Simulation summary

Q: What does r2SCAN+SOC give for Al2Ag4Mg in R-3m, #166?
A: The density of states within about 0.4 eV of the Fermi level is 0.263 states/eV per atom.

Task: estimate the hybrid DFT (HSE06) result for SnAuPd(110) surface in I4mm, #107 (film 7.5 angstroms in thickness).
Answer: computed band gap 0.00 eV

Q: What does DFT (r2SCAN) give for silver on the lithium site in Pd2Li in Fd-3m, #227 (site fraction 1/8)?
A: The substitution energy is 0.89 eV.

Q: What does r2SCAN+SOC give for a neutral H interstitial in ThRuSi3 in I4mm (25-atom cell)?
A: The density of states within about 0.4 eV of the Fermi level is 0.332 states/eV per atom.

Task: estimate the DFT (r2SCAN) result for BiCdRbBrCl5 in P1, #1.
Answer: formation energy -1.46 eV/atom

Task: estimate the r2SCAN+rVV10 result for a neutral Ir vacancy (5-fold site) in Zr2Ir3PtSi4 in P-4m2 (40-atom cell).
Answer: density of states within about 0.4 eV of the Fermi level 0.350 states/eV per atom

Task: estimate the DFT (r2SCAN) result for the (001) surface of CsLiPbSe2 in C2/m (9.8 Å film).
Answer: surface energy 0.13 J/m2

Q: What does DFT (LDA) give for VTi2Ta3C6 in P-1, #2?
A: The density of states within about 0.4 eV of the Fermi level is 0.360 states/eV per atom.

Task: estimate the hybrid DFT (HSE06) result for SnTa2(101) surface in I4/mmm, #139 (film 9.8 angstroms in thickness).
Answer: computed band gap 0.00 eV

Q: What does DFT (r2SCAN) give for antimony on the tellurium site (6-fold site) in La2Te3MoO12 in Pnma, #62 (site fraction 1/12)?
A: The net spin moment of the cell is 1 μB.

Task: estimate the hybrid DFT (HSE06) result for the (11-20) surface of Cs3GaF6 in R-3 (13.4 Å film).
Answer: electron affinity 1.22 eV

Q: What does r2SCAN+rVV10 give for the (100) surface of BaCoSi in P4/nmm (9.7 Å film)?
A: The density of states within about 0.2 eV of the Fermi level is 0.635 states/eV per atom, the spin polarisation near the Fermi level is 4.12 % and the largest spin moment on one atom is 0.081 μB.

Task: estimate the hybrid DFT (HSE06) result for a neutral silicon-on-carbon antisite defect (site 2 of 7) in GeSi7C7Sn in Cm, #8 (48 atoms/cell).
Answer: density of states within about 0.4 eV of the Fermi level 0.066 states/eV per atom

Q: What does AM05 give for the (11-20) surface of Pt2SnBi in P-6m2 (4.2 Å film) (remark: doubtful)?
A: The work function is 3.90 eV.

Q: What does DFT (r2SCAN) give for a neutral Rh vacancy in RhPO5 in C2/c (28-atom cell, from the pure elements)?
A: The formation energy is 8.08 eV.

Q: What does SG4 give for Sr2PoS in P4/mmm, #123?
A: The computed band gap is 1.69 eV.

Task: estimate the SCAN+rVV10 result for mercury on the indium site (site 1 of 2) in PbIn2Br6 in R3, #146 (site fraction 1/8).
Answer: net spin moment of the cell 0.998 μB and largest spin moment on one atom 0.106 μB

Task: estimate the SG4 result for TaZr2Hf2Se10 in P-3m1, #164.
Answer: density of states within about 0.4 eV of the Fermi level 0.240 states/eV per atom

Q: What does mBEEF give for the (10-10) surface of AgAl5 in P-3m1 (7.4 Å film) (remark: doubtful: it includes the strain energy of another functional's geometry)?
A: The surface energy is 0.84 J/m2.

Task: estimate the DFT (PBEsol) result for chalcopyrite AlGaAs2(110) surface in I-42d, #122 (film 18.0 angstroms in thickness).
Answer: ionization energy 5.12 eV

Q: What does DFT (LDA) give for Ag5Zr(110) surface in P4/mmm, #123 (film 8.3 angstroms in thickness)?
A: The density of states within about 0.2 eV of the Fermi level is 0.618 states/eV per atom.

Q: What does MACE-MPA-0 (machine-learned potential) give for MgRhCoSi in F-43m?
A: The longitudinal speed of sound in a polycrystal is 6.253 km/s, the transverse speed of sound in a polycrystal is 3.233 km/s and the elastic Debye temperature is 461.7 K.

Task: estimate the DFT (r2SCAN) result for SrCaPd2CuGe3 in P1.
Answer: density of states within about 0.4 eV of the Fermi level 0.507 states/eV per atom and energy of mixing from Ca2Pd2CuGe3 and Sr2Pd2CuGe3 in the Amm2 structure 6.228 meV/atom

Q: What does DFT (r2SCAN) give for Sn3SiSe6O2 in C222, #21?
A: The density of states within about 0.4 eV of the Fermi level is 0.219 states/eV per atom.

Task: estimate the DSH result for aluminum niobate in F-43m, #216.
Answer: computed widest gap near the Fermi level 9.514 eV and computed gap between filled and empty levels 9.514 eV

Task: estimate the DFT (LDA) result for SnMo3S7Te in P3m1, #156.
Answer: density of states within about 0.4 eV of the Fermi level 0.102 states/eV per atom

Task: estimate the optB86b-vdW result for Zn2Au2Pd5 in C2/m, #12.
Answer: density of states within about 0.2 eV of the Fermi level 0.446 states/eV per atom

Task: estimate the DFT (PBEsol) result for Ni8Ti(100) surface in I4/mmm, #139 (film 11.1 angstroms in thickness).
Answer: surface energy 2.88 J/m2

Task: estimate the PBEsol+U result for the (010) surface of FeBi2SnO6 in P21/c (12.0 Å film).
Answer: net magnetic moment 0.40 μB/atom

Task: estimate the DFT (r2SCAN) result for lead on the calcium site (13-fold site) in In2Ca4O in I41/amd, #141 (site fraction 1/16).
Answer: lattice constant a 4.888 Å, lattice constant c 28.27 Å, mean distance from the doped site to its nearest neighbour 3.060 Å and change in volume per atom 1.068 %

Task: estimate the DFT (PBEsol) result for Ti3C in Immm, #71.
Answer: density of states within about 0.2 eV of the Fermi level 0.938 states/eV per atom and mean Fermi velocity 2.231 10⁵ m/s

Task: estimate the DFT (PBEsol) result for ZnCoZr in P-62m, #189.
Answer: bulk modulus 153 GPa